| Crystal | Space group | Case | Method | Result |
|---|---|---|---|---|
| Mn₃Ca₂Sr₂O₉ | Imm2, No. 44 | double counting: following, kelvin: 600 | PBEsol+DMFT at 600 K, paramagnetic | paramagnetic DMFT band gap 2.2 eV; max. long-lived local moment mz (DMFT, PM phase) 4.7 Bohr magnetons; largest equal-time local moment along one axis in DMFT 4.75 Bohr magnetons |
| Bi2O3 | Pna21 | - | DFT-r2SCAN | net spin moment 0.00 Bohr magnetons per atom |